First-principles data

Calculations on SrCa3Ru2Ga2 in Cm (+1.12% shear strain between [010] and [100]) with DFT (r2SCAN) yield a N(E) within ~0.4 eV of EF of 0.637 states/eV per atom, an energy relative to the unstrained structure of 0.226 meV atom⁻¹ and a shear stress of 0.207 GPa.
With rVV10, we obtain for C34H42N6NiS4 in P-1 (at 1 GPa) (remark: doubtful: the cell isn't fully relaxed; without LO-TO splitting) a maximum zone-center phonon frequency (no LO-TO splitting) of 3158 1/cm.